With RPBE//rev-vdW-DF2, we obtain for SiH2Cl2(a) → SiHCl2(a) + H(a) on Si-terminated NbSi2(10-12) predosed to a coverage of 9.1 Cl atoms/nm² (1.53 nm² cell) (remark: the surface itself rearranges; the layer rearranges into a higher form than its reference, and a lower one may exist; the layer rearranges into a lower form than its reference; the layer has a lower arrangement that the search missed; counts from the reactant's rearranged layer; the top may be too high, as its layer is in a higher form than the reactant's; the search may have missed a lower arrangement of the layer; may include a further rebuilding of the surface; the barrier may be far too high, as the top wasn't joined to the reactant; no saddle, as the path falls straight to the products) an E_max(proposed path) − E(separately adsorbed products) of 1.58 eV. Calculations on SiH2I2(ads) → SiH2I(ads) + I(ads) on C54 TiSi2(111) (Si termination, CH3CH(CH3)O precoverage 4.4 nm⁻²) (1.36 nm² cell) with optB88-vdW//rev-vdW-DF2 (remark: the same calculation in rev-vdW-DF2 missed its lab check on clean surfaces' barriers; the surface itself rearranges; the layer rearranges into a higher form than its reference, and a lower one may exist; the layer has a lower arrangement that the search missed; counts from the reactant's rearranged layer; the top may be too high, as its layer is in a higher form than the reactant's; the search may have missed a lower arrangement of the layer; getting through the layer probably has a higher barrier; no saddle, and the path may rise further) yield an E_max(proposed path) − E(separately adsorbed products) of 0.98 eV. Calculations on the reaction O3* → O2* + O* on Ru(10-15) precovered with 0.6 cymene per nm² (1.69 nm² cell, cymene: p-cymene) with optB88-vdW//rev-vdW-DF2 (remark: the same calculation in rev-vdW-DF2 missed its lab check on clean surfaces' barriers; an adsorbed state may be short-lived; it may split as it lands; the search may have missed a lower arrangement of the layer; no saddle, as the path falls straight to the products; a reactant or product has no intact minimum) yield an E_max(proposed path) − E(separately adsorbed products) of 3.59 eV. With r2SCAN+rVV10//rev-vdW-DF2, we obtain for Si3H8* → SiH3SiH2* + SiH3* on tetragonal WSi2(112) (Si-terminated) with 9.6 CO/nm² preadsorbed (1.24 nm² cell) (remark: the same calculation in rev-vdW-DF2 missed its lab check on clean surfaces' barriers; the surface itself rearranges; the layer rearranges into a lower form than its reference; an adsorbed state may be short-lived; the layer has a lower arrangement that the search missed; counts from the reactant's rearranged layer; the search may have missed a lower arrangement of the layer; may include a further rebuilding of the surface; the layer is metastable; a lower path may have been missed; no saddle, and the path may rise further) an E_max(proposed path) − E(separately adsorbed products) of 3.49 eV. With optB88-vdW//rev-vdW-DF2, we obtain for surface Al(CH3)3 splitting into Al(CH3)2 and CH3, all adsorbed, on Al/Ir-terminated IrAl(110) precovered with 2.9 CH2CHCH2 per nm² (1.02 nm² cell) (remark: the same calculation in rev-vdW-DF2 missed its lab check on clean surfaces' barriers; no saddle, as the path falls straight to the products) an E_max(proposed path) − E(separately adsorbed products) of 0.68 eV and a barrier along the proposed path, relative to the gas-phase reactant of -1.40 eV. With optB88-vdW//rev-vdW-DF2, we obtain for O2* → 2 O* over MeCp-covered Ir(211) at a MeCp density of 1.6 nm⁻² (1.82 nm² cell) (remark: the same calculation in rev-vdW-DF2 missed its lab check on clean surfaces' barriers; no saddle was found on the path) an E_max(proposed path) − E(separately adsorbed products) of 2.64 eV. With r2SCAN+rVV10//rev-vdW-DF2, we obtain for the reaction Si3H8* → SiH3SiH2* + SiH3* on Si-terminated MnP-type RhSi(011) (axes b < a < c) precovered with 4.4 CH2CHCH2 per nm² (1.58 nm² cell) (remark: the same calculation in rev-vdW-DF2 missed its lab check on clean surfaces' barriers; the layer rearranges into a higher form than its reference, and a lower one may exist; no saddle, and the path may rise further) an E_max(proposed path) − E(separately adsorbed products) of 4.46 eV.